First-principles data

amorphous Ga-Zn-O with Ga:Zn = 5:1, O atom (bonded to 2 Ga and 2 Zn at 1.89 to 2.04 Å), defect-free quenched configuration #7 | LAK on r²SCAN geometries (remark: such values missed their lab check; a learned potential made the glass) | ¹⁷O C_Q: 2.97 MHz
AlN(10-10) fully covered with Al–NH2 and N–H groups (one adsorbate per top-layer Al or N), band of the antisymmetric Al-N stretch of NH bonded to three Al (9 modes per cell), computational cell 0.9 nm² in area | PBEsol (remark: not checked against measurements) | per-cell infrared absorption intensity for light polarized normal to the surface: 5.2 km/mol
non-crystalline HfO2, reaction Hf-O + H2S → Hf-SH + H-O of one molecule with one Hf-O bond, at the top of the reaction barrier for one typical 2.01 Å bond, first shell of the attacked Hf: 5 O, of the leaving O: 3 Hf at 104° and 137° to the bond | r²SCAN+rVV10 (remark: a learned potential made the glass; other bonds change too; the attacked bond doesn't fully break) | Bader charge on the attacked Hf atom: 2.57 e | Bader effective charge of the departing O atom: -1.28 e | QTAIM charge of the molecule's S atom: -0.27 e | net atomic charge of the transferred H from Bader analysis: 0.30 e
fluorinated TiO2 anatase (001) carrying 4.7 atop F per square nanometre, after each of 2.3 O per square nanometre was replaced by 2 F, reaction O(surface) + 2 HF(g) → 2 F(surface) + H2O(g), periodic surface cell, 1.28 nm² in area | HSE06//r²SCAN+rVV10 (remark: not checked against measurements; a rebuilt layer, which a real surface needn't reach) | coverage-averaged reaction energy, 0 → this coverage: -1.12 eV | average reaction energy from 1.6 per nm² to this coverage: -1.10 eV
the aqueous cleavage of the Si-O bond of SiF3-OSiH3 (a cluster model of SiO2) by HF2⁻, no further explicit waters, etchant at 1 mol/L, associative path | LC-ωPBE-D3(BJ)/SMD//B3LYP-D4 (remark: this method missed its lab check; no saddle was found, so a constrained structure stands in for it; with so few waters the separated reactants lie too high, so the etchant seems too reactive) | ΔG‡(TS1) vs. separated reactants (Si–F formation, 25 °C): 22.9 kJ mol⁻¹
an O vacancy with added H near the interface of orthorhombic Hf0.5Zr0.5O2(100) on amorphous Al2O3, 0.7 Å into the amorphous Al2O3 from interface 1 | TASK (remark: one site in one model; the passivant doesn't stay bonded at the defect; its depth differs with its charge; the same calculation in HSE06 missed its lab check) | trap energy above the o-Hf0.5Zr0.5O2 valence band maximum, +3/+1 transition: 2.15 eV
3C-SiC (space group F-43m), C on Si's site next to O on C's site, 3C polytype, charge +1, spin 1/2, about C3v symmetry, nucleus: C with 4 Si at 1.88 to 1.89 Å, 4.4 Å from the atom with the most spin, mean of 3 alike | HSE06 | smallest-magnitude principal component of the carbon-13 HFC tensor: 22.8 MHz | intermediate-magnitude principal value of the ¹³C hyperfine tensor: 22.8 MHz | ¹³C hyperfine principal value A_zz (largest in magnitude): 25.9 MHz | core-polarization correction to the ¹³C Fermi-contact hyperfine coupling: -0.51 MHz
hexagonal GaN, aluminum-vacancy pair (Al_Ga–V_Ga), charge -2, C1 symmetry, local vibrational mode: the 5th highest of 5 found about its light atoms, in a phonon gap | r²SCAN (remark: its lab check passed, but had no case like this) | vibrational frequency in the harmonic approximation: 391 cm⁻¹